An O atom (neighbours Ga at 1.88 Å (which has 4 O), Zn at 1.95 Å (4 O), Zn at 2.13 Å (5 O), Zn at 2.25 Å (5 O); 2.31 Å from the defect) at interstitial H (charge 0; as H on metal; nearest metals Zn at 1.7 Å, Ga at 2.8 Å, Ga at 2.8 Å, Zn at 3.0 Å and Zn at 3.1 Å) in amorphous 1:3:2 indium-gallium-zinc oxide was studied in r2SCAN meta-GGA (remark: a learned potential made the glass; the structure isn't a minimum in HSE06; this form is never the stable one in HSE06), where its isotropic component of the ¹⁷O hyperfine tensor equals -57.0 MHz, its ¹⁷O hyperfine principal value (smallest in magnitude) equals -29.0 MHz, its intermediate-magnitude principal component of the oxygen-17 hyperfine interaction equals -29.0 MHz and its ¹⁷O hyperfine principal value (largest in magnitude) equals -112 MHz.
An O atom (neighbours Ga at 1.85 Å (which has 4 O), Zn at 1.95 Å (4 O), Zn at 2.09 Å (4 O); H at 1.96 Å; 1.96 Å from the defect) at interstitial H (charge 0; as H on metal; nearest metals Zn at 1.7 Å, Ga at 2.4 Å, In at 2.7 Å, Zn at 2.8 Å and Ga at 2.9 Å) in amorphous-phase InGaZnO4 was studied in LAK on r²SCAN geometries (remark: a learned potential made the glass; the structure isn't a minimum in HSE06; this form is never the stable one in HSE06), where its isotropic component of the ¹⁷O hyperfine tensor equals -73.0 MHz, its ¹⁷O hyperfine principal value (smallest in magnitude) equals -49.0 MHz, its intermediate-magnitude principal component of the oxygen-17 hyperfine interaction equals -49.0 MHz and its ¹⁷O hyperfine principal value (largest in magnitude) equals -122 MHz.
Within r2SCAN meta-GGA, an O atom (neighbours In at 2.04 Å (which has 3 O), In at 2.07 Å (5 O), In at 2.10 Å (6 O); 2.98 Å from the defect) at an O vacancy holding one H (charge 0; as H on metal; the missing O was bonded to 1 In and 2 Ga; nearest metals In at 1.6 Å, Ga at 2.0 Å, Ga at 2.7 Å, Ga at 3.5 Å and In at 3.7 Å) in a-In-Ga-O (cation ratio In:Ga = 1:1) (remark: not checked against measurements; a learned potential made the glass; this form is never the stable one in HSE06) is found to have an isotropic component of the ¹⁷O hyperfine tensor of -38.1 MHz, a ¹⁷O hyperfine principal value (smallest in magnitude) of -25.4 MHz, an intermediate-magnitude principal component of the oxygen-17 hyperfine interaction of -25.9 MHz and a ¹⁷O hyperfine principal value (largest in magnitude) of -63.0 MHz.
Within HSE06 on r²SCAN geometries, an O atom (neighbours In at 2.15 Å (which has 6 O), In at 2.18 Å (5 O), In at 2.23 Å (4 O), In at 2.43 Å (5 O); 2.9 Å from the defect) at an O vacancy (charge +1; the missing O was bonded to 3 In; nearest metals In at 1.9 Å, In at 2.0 Å, In at 2.9 Å, In at 3.6 Å and In at 3.7 Å) in amorphous-phase In2O3 (remark: not checked against measurements; a learned potential made the glass; it may ionize in a larger cell; this form is never the stable one in HSE06) is found to have an isotropic component of the ¹⁷O hyperfine tensor of -49.4 MHz, a ¹⁷O hyperfine principal value (smallest in magnitude) of -40.5 MHz, an intermediate-magnitude principal component of the oxygen-17 hyperfine interaction of -40.8 MHz and a ¹⁷O hyperfine principal value (largest in magnitude) of -67.0 MHz.
An O atom (neighbours Zn at 1.93 Å (which has 4 O), Zn at 2.01 Å (4 O), In at 2.13 Å (6 O), Zn at 2.14 Å (4 O); H at 2.17 Å; 2.17 Å from the defect) with the most spin in its sphere at interstitial H (charge 0; as H on metal; nearest metals Zn at 1.6 Å, Zn at 1.7 Å, Zn at 1.9 Å, Zn at 3.2 Å and Zn at 3.2 Å) in amorphous 2:1:3 indium-gallium-zinc oxide was studied in r2SCAN meta-GGA (remark: a learned potential made the glass; the structure isn't a minimum in HSE06; this form is never the stable one in HSE06), where its isotropic component of the ¹⁷O hyperfine tensor equals -52.0 MHz, its ¹⁷O hyperfine principal value (smallest in magnitude) equals -24.0 MHz, its intermediate-magnitude principal component of the oxygen-17 hyperfine interaction equals -25.0 MHz and its ¹⁷O hyperfine principal value (largest in magnitude) equals -106 MHz.
Within r2SCAN meta-GGA, an O atom (neighbours Zn at 1.93 Å (which has 3 O), Zn at 2.03 Å (4 O), Zn at 2.07 Å (3 O), Zn at 2.14 Å (4 O); 3.1 Å from the defect) at an O vacancy holding one H (charge 0; as H on metal; the missing O was bonded to 4 Zn; nearest metals Zn at 1.7 Å, Zn at 2.1 Å, Zn at 2.2 Å, Zn at 2.7 Å and Ga at 3.2 Å) in amorphous Ga-Zn oxide (Ga:Zn = 1:5) (remark: not checked against measurements; a learned potential made the glass; it may ionize in a larger cell; this form is never the stable one in HSE06) is found to have an isotropic component of the ¹⁷O hyperfine tensor of -117 MHz, a ¹⁷O hyperfine principal value (smallest in magnitude) of -111 MHz, an intermediate-magnitude principal component of the oxygen-17 hyperfine interaction of -111 MHz and a ¹⁷O hyperfine principal value (largest in magnitude) of -130 MHz.
Within LAK on r²SCAN geometries, an O atom (neighbours Zn at 2.03 Å (which has 4 O), In at 2.10 Å (5 O), In at 2.13 Å (6 O), Zn at 2.19 Å (5 O); H at 2.18 Å; 2.18 Å from the defect) at interstitial H (charge 0; as H on metal; nearest metals Zn at 1.9 Å, Zn at 2.8 Å, Zn at 3.0 Å, In at 3.0 Å and In at 3.1 Å) in a-In-Zn-O (cation ratio In:Zn = 5:1) (remark: a learned potential made the glass; this form is never the stable one in HSE06) is found to have an isotropic component of the ¹⁷O hyperfine tensor of -87.0 MHz, a ¹⁷O hyperfine principal value (smallest in magnitude) of -64.0 MHz, an intermediate-magnitude principal component of the oxygen-17 hyperfine interaction of -64.0 MHz and a ¹⁷O hyperfine principal value (largest in magnitude) of -133 MHz.
An O atom (neighbours Zn at 2.01 Å (which has 4 O), In at 2.09 Å (3 O), In at 2.19 Å (5 O), In at 2.40 Å (6 O); 4.26 Å from the defect) at an O vacancy (charge +1; the missing O was bonded to 1 In and 3 Zn; nearest metals Zn at 1.9 Å, Zn at 2.4 Å, In at 2.4 Å, Zn at 2.5 Å and In at 3.3 Å) in a-In-Zn-O (cation ratio In:Zn = 2:1) was studied in LAK on r²SCAN geometries (remark: not checked against measurements; a learned potential made the glass; this form is never the stable one in HSE06), where its isotropic component of the ¹⁷O hyperfine tensor equals -37.2 MHz, its ¹⁷O hyperfine principal value (smallest in magnitude) equals -26.0 MHz, its intermediate-magnitude principal component of the oxygen-17 hyperfine interaction equals -26.6 MHz and its ¹⁷O hyperfine principal value (largest in magnitude) equals -58.8 MHz.
Within LAK on r²SCAN geometries, an O atom (neighbours Ga at 1.82 Å (which has 4 O), Ga at 1.94 Å (5 O), Ga at 1.95 Å (4 O); 4.22 Å from the defect) at an O vacancy holding one H (charge 0; as H on metal; the missing O was bonded to 1 In and 3 Ga; nearest metals Ga at 1.8 Å, Ga at 2.0 Å, Ga at 2.4 Å, In at 2.5 Å and Ga at 3.3 Å) in amorphous 1:4:1 indium-gallium-zinc oxide (remark: not checked against measurements; a learned potential made the glass; this form is never the stable one in HSE06) is found to have an isotropic component of the ¹⁷O hyperfine tensor of -84.0 MHz, a ¹⁷O hyperfine principal value (smallest in magnitude) of -71.0 MHz, an intermediate-magnitude principal component of the oxygen-17 hyperfine interaction of -72.0 MHz and a ¹⁷O hyperfine principal value (largest in magnitude) of -107 MHz.
An O atom (neighbours Ga at 1.93 Å (which has 3 O), Zn at 2.03 Å (4 O), In at 2.19 Å (5 O), In at 2.33 Å (7 O); 2.81 Å from the defect) at an O vacancy (charge +1; the missing O was bonded to 1 In, 1 Ga and 1 Zn; nearest metals Ga at 1.6 Å, In at 2.0 Å, Zn at 2.4 Å, Zn at 3.2 Å and Zn at 3.3 Å) in amorphous 1:1:2 indium-gallium-zinc oxide was studied in r2SCAN meta-GGA (remark: not checked against measurements; a learned potential made the glass; this form is never the stable one in HSE06), where its isotropic component of the ¹⁷O hyperfine tensor equals -48.0 MHz, its ¹⁷O hyperfine principal value (smallest in magnitude) equals -37.7 MHz, its intermediate-magnitude principal component of the oxygen-17 hyperfine interaction equals -37.8 MHz and its ¹⁷O hyperfine principal value (largest in magnitude) equals -68.4 MHz.
An O atom (neighbours Ga at 1.91 Å (which has 5 O), Ga at 2.02 Å (6 O), Ga at 2.33 Å (5 O); H at 0.996 Å; 1.0 Å from the defect) at interstitial H (charge 0; as a hydroxyl; nearest metals Ga at 2.1 Å, Ga at 2.5 Å, Ga at 2.6 Å, Ga at 3.0 Å and Ga at 3.0 Å) in amorphous Ga2O3 was studied in LAK on r²SCAN geometries (remark: not checked against measurements; a learned potential made the glass; it may ionize in a larger cell; this form is never the stable one in HSE06), where its isotropic component of the ¹⁷O hyperfine tensor equals -125 MHz, its ¹⁷O hyperfine principal value (smallest in magnitude) equals -112 MHz, its intermediate-magnitude principal component of the oxygen-17 hyperfine interaction equals -113 MHz and its ¹⁷O hyperfine principal value (largest in magnitude) equals -150 MHz.
Within LAK on r²SCAN geometries, an O atom (neighbours Ga at 1.92 Å (which has 3 O), Zn at 1.95 Å (4 O), Zn at 2.09 Å (4 O), Zn at 2.11 Å (4 O); 2.79 Å from the defect) at an O vacancy (charge +1; the missing O was bonded to 1 In, 2 Ga and 1 Zn; nearest metals Ga at 1.7 Å, Zn at 2.2 Å, In at 2.6 Å, Ga at 2.8 Å and Ga at 3.1 Å) in amorphous 1:3:6 indium-gallium-zinc oxide (remark: not checked against measurements; a learned potential made the glass; this form is never the stable one in HSE06) is found to have an isotropic component of the ¹⁷O hyperfine tensor of -92.0 MHz, a ¹⁷O hyperfine principal value (smallest in magnitude) of -80.0 MHz, an intermediate-magnitude principal component of the oxygen-17 hyperfine interaction of -80.0 MHz and a ¹⁷O hyperfine principal value (largest in magnitude) of -114 MHz.
An O atom (neighbours Ga at 1.83 Å (which has 3 O), In at 2.22 Å (5 O), In at 2.37 Å (6 O), In at 2.46 Å (6 O); 3.32 Å from the defect) at an O vacancy (charge +1; the missing O was bonded to 1 In and 2 Ga; nearest metals Ga at 1.7 Å, Ga at 1.9 Å, In at 2.6 Å, Ga at 3.1 Å and Zn at 3.4 Å) in amorphous 2:1:2 indium-gallium-zinc oxide was studied in r2SCAN meta-GGA (remark: not checked against measurements; a learned potential made the glass; this form is never the stable one in HSE06), where its isotropic component of the ¹⁷O hyperfine tensor equals -40.5 MHz, its ¹⁷O hyperfine principal value (smallest in magnitude) equals -27.8 MHz, its intermediate-magnitude principal component of the oxygen-17 hyperfine interaction equals -28.0 MHz and its ¹⁷O hyperfine principal value (largest in magnitude) equals -65.7 MHz.
An O atom (neighbours Zn at 2.00 Å (which has 4 O), Zn at 2.01 Å (4 O), Zn at 2.05 Å (4 O), In at 2.06 Å (4 O); 2.7 Å from the defect) at an O vacancy (charge +1; the missing O was bonded to 3 In; nearest metals In at 2.1 Å, In at 2.1 Å, In at 2.5 Å, Zn at 2.9 Å and In at 3.3 Å) in amorphous 4:2:3 indium-gallium-zinc oxide was studied in r2SCAN meta-GGA (remark: not checked against measurements; a learned potential made the glass; it may ionize in a larger cell; this form is never the stable one in HSE06), where its isotropic component of the ¹⁷O hyperfine tensor equals -88.0 MHz, its ¹⁷O hyperfine principal value (smallest in magnitude) equals -74.0 MHz, its intermediate-magnitude principal component of the oxygen-17 hyperfine interaction equals -74.0 MHz and its ¹⁷O hyperfine principal value (largest in magnitude) equals -115 MHz.
Within HSE06 on r²SCAN geometries, an O atom (neighbours Zn at 1.99 Å (which has 3 O), Zn at 2.12 Å (5 O), Zn at 2.15 Å (4 O), Zn at 2.21 Å (4 O), In at 2.25 Å (6 O); 2.54 Å from the defect) at an O vacancy (charge +1; the missing O was bonded to 4 Zn; nearest metals Zn at 1.8 Å, Zn at 1.9 Å, Zn at 2.0 Å, Zn at 2.5 Å and Zn at 3.2 Å) in a-In-Zn-O (cation ratio In:Zn = 1:5) (remark: not checked against measurements; a learned potential made the glass; this form is never the stable one in HSE06) is found to have an isotropic component of the ¹⁷O hyperfine tensor of -24.6 MHz, a ¹⁷O hyperfine principal value (smallest in magnitude) of -17.7 MHz, an intermediate-magnitude principal component of the oxygen-17 hyperfine interaction of -17.9 MHz and a ¹⁷O hyperfine principal value (largest in magnitude) of -38.2 MHz.
An O atom (neighbours Ga at 1.83 Å (which has 3 O), Ga at 1.87 Å (4 O), Zn at 2.02 Å (4 O); 3.07 Å from the defect) at an O vacancy (charge +1; the missing O was bonded to 3 Ga; nearest metals Ga at 1.7 Å, Ga at 1.9 Å, Ga at 2.6 Å, Ga at 3.4 Å and Zn at 3.4 Å) in amorphous 1:2:1 indium-gallium-zinc oxide was studied in r2SCAN meta-GGA (remark: not checked against measurements; a learned potential made the glass; this form is never the stable one in HSE06), where its isotropic component of the ¹⁷O hyperfine tensor equals -30.6 MHz, its ¹⁷O hyperfine principal value (smallest in magnitude) equals -15.9 MHz, its intermediate-magnitude principal component of the oxygen-17 hyperfine interaction equals -16.2 MHz and its ¹⁷O hyperfine principal value (largest in magnitude) equals -59.7 MHz.
An O atom (neighbours Zn at 1.94 Å (which has 4 O), Zn at 1.97 Å (4 O), In at 2.19 Å (5 O), In at 2.32 Å (6 O); 2.53 Å from the defect) at an O vacancy holding two H (charge +1; as two H on metals; the missing O was bonded to 1 In, 1 Ga and 2 Zn; nearest metals In at 1.8 Å, Zn at 2.2 Å, Zn at 2.2 Å, Ga at 2.3 Å and Zn at 3.5 Å) in amorphous 2:1:1 indium-gallium-zinc oxide was studied in HSE06 on r²SCAN geometries (remark: a learned potential made the glass; the structure isn't a minimum in HSE06; this form is never the stable one in HSE06), where its isotropic component of the ¹⁷O hyperfine tensor equals -24.9 MHz, its ¹⁷O hyperfine principal value (smallest in magnitude) equals -0.3 MHz, its intermediate-magnitude principal component of the oxygen-17 hyperfine interaction equals -1.0 MHz and its ¹⁷O hyperfine principal value (largest in magnitude) equals -73.4 MHz.
Within HSE06 on r²SCAN geometries, an O atom (neighbours Ga at 1.88 Å (which has 3 O), Ga at 1.89 Å (4 O), Zn at 2.09 Å (4 O); 3.22 Å from the defect) at an O vacancy (charge +1; the missing O was bonded to 2 Ga and 1 Zn; nearest metals Ga at 1.9 Å, Zn at 2.3 Å, Ga at 2.4 Å, Ga at 2.9 Å and Ga at 3.3 Å) in a-Ga-Zn-O (cation ratio Ga:Zn = 2:1) (remark: not checked against measurements; a learned potential made the glass; this form is never the stable one in HSE06) is found to have an isotropic component of the ¹⁷O hyperfine tensor of -29.0 MHz, a ¹⁷O hyperfine principal value (smallest in magnitude) of -17.9 MHz, an intermediate-magnitude principal component of the oxygen-17 hyperfine interaction of -18.5 MHz and a ¹⁷O hyperfine principal value (largest in magnitude) of -50.6 MHz.
An O atom (neighbours Ga at 1.82 Å (which has 3 O), In at 2.08 Å (5 O), In at 2.19 Å (6 O); 2.92 Å from the defect) at an O vacancy (charge +1; the missing O was bonded to 1 In, 1 Ga and 1 Zn; nearest metals Ga at 1.6 Å, Zn at 1.7 Å, In at 2.3 Å, Zn at 3.4 Å and In at 3.5 Å) in amorphous 5:1:3 indium-gallium-zinc oxide was studied in HSE06 on r²SCAN geometries (remark: not checked against measurements; a learned potential made the glass; it may ionize in a larger cell; this form is never the stable one in HSE06), where its isotropic component of the ¹⁷O hyperfine tensor equals -55.8 MHz, its ¹⁷O hyperfine principal value (smallest in magnitude) equals -43.5 MHz, its intermediate-magnitude principal component of the oxygen-17 hyperfine interaction equals -44.2 MHz and its ¹⁷O hyperfine principal value (largest in magnitude) equals -79.7 MHz.
An O atom (neighbours In at 2.11 Å (which has 4 O), In at 2.17 Å (5 O), In at 2.21 Å (6 O), In at 2.53 Å (4 O); 3.21 Å from the defect) at an O vacancy (charge +1; the missing O was bonded to 3 In and 1 Zn; nearest metals In at 2.1 Å, In at 2.5 Å, Zn at 2.6 Å, In at 2.9 Å and Zn at 3.4 Å) in a-In-Zn-O (cation ratio In:Zn = 1:1) was studied in LAK on r²SCAN geometries (remark: not checked against measurements; a learned potential made the glass; it may ionize in a larger cell; this form is never the stable one in HSE06), where its isotropic component of the ¹⁷O hyperfine tensor equals -103 MHz, its ¹⁷O hyperfine principal value (smallest in magnitude) equals -92.0 MHz, its intermediate-magnitude principal component of the oxygen-17 hyperfine interaction equals -92.0 MHz and its ¹⁷O hyperfine principal value (largest in magnitude) equals -125 MHz.
Within HSE06 on r²SCAN geometries, an O atom (neighbours Zn at 1.93 Å (which has 3 O), Zn at 2.04 Å (4 O), Zn at 2.07 Å (4 O), Zn at 2.11 Å (4 O); 2.14 Å from the defect) at an O vacancy (charge +1; the missing O was bonded to 4 Zn; nearest metals Zn at 1.8 Å, Zn at 2.2 Å, Zn at 2.2 Å, Zn at 2.5 Å and Zn at 3.3 Å) in a-Ga-Zn-O (cation ratio Ga:Zn = 1:2) (remark: not checked against measurements; a learned potential made the glass; it may ionize in a larger cell; this form is never the stable one in HSE06) is found to have an isotropic component of the ¹⁷O hyperfine tensor of -97.0 MHz, a ¹⁷O hyperfine principal value (smallest in magnitude) of -87.0 MHz, an intermediate-magnitude principal component of the oxygen-17 hyperfine interaction of -88.0 MHz and a ¹⁷O hyperfine principal value (largest in magnitude) of -117 MHz.
Within LAK on r²SCAN geometries, an O atom (neighbours Ga at 1.96 Å (which has 4 O), Ga at 2.01 Å (5 O), In at 2.14 Å (6 O), In at 2.48 Å (6 O); 2.43 Å from the defect) at an O vacancy (charge +1; the missing O was bonded to 3 Ga; nearest metals Ga at 1.6 Å, Ga at 1.9 Å, Ga at 2.2 Å, In at 3.2 Å and Ga at 3.7 Å) in a-In-Ga-O (cation ratio In:Ga = 1:2) (remark: not checked against measurements; a learned potential made the glass; this form is never the stable one in HSE06) is found to have an isotropic component of the ¹⁷O hyperfine tensor of -59.9 MHz, a ¹⁷O hyperfine principal value (smallest in magnitude) of -52.2 MHz, an intermediate-magnitude principal component of the oxygen-17 hyperfine interaction of -52.4 MHz and a ¹⁷O hyperfine principal value (largest in magnitude) of -75.2 MHz.
An O atom (neighbours In at 2.04 Å (which has 4 O), In at 2.20 Å (5 O), In at 2.36 Å (5 O), In at 2.47 Å (6 O); 2.14 Å from the defect) at an O vacancy (charge +1; the missing O was bonded to 2 In and 1 Ga; nearest metals In at 1.7 Å, Ga at 2.0 Å, In at 2.3 Å, In at 3.0 Å and In at 3.4 Å) in amorphous 3:1:1 indium-gallium-zinc oxide was studied in LAK on r²SCAN geometries (remark: not checked against measurements; a learned potential made the glass; it may ionize in a larger cell; this form is never the stable one in HSE06), where its isotropic component of the ¹⁷O hyperfine tensor equals -66.0 MHz, its ¹⁷O hyperfine principal value (smallest in magnitude) equals -57.6 MHz, its intermediate-magnitude principal component of the oxygen-17 hyperfine interaction equals -58.1 MHz and its ¹⁷O hyperfine principal value (largest in magnitude) equals -82.4 MHz.
An O atom (neighbours Ga at 1.83 Å (which has 2 O), Ga at 1.86 Å (4 O), Ga at 1.93 Å (5 O); 2.95 Å from the defect) at an O vacancy holding one H (charge 0; as H on metal; the missing O was bonded to 2 Ga and 1 Zn; nearest metals Ga at 1.6 Å, Ga at 1.9 Å, Zn at 2.5 Å, Zn at 3.0 Å and Zn at 3.3 Å) in a-Ga-Zn-O (cation ratio Ga:Zn = 1:1) was studied in HSE06 on r²SCAN geometries (remark: not checked against measurements; a learned potential made the glass; this form is never the stable one in HSE06), where its isotropic component of the ¹⁷O hyperfine tensor equals -41.4 MHz, its ¹⁷O hyperfine principal value (smallest in magnitude) equals -27.6 MHz, its intermediate-magnitude principal component of the oxygen-17 hyperfine interaction equals -28.7 MHz and its ¹⁷O hyperfine principal value (largest in magnitude) equals -67.9 MHz.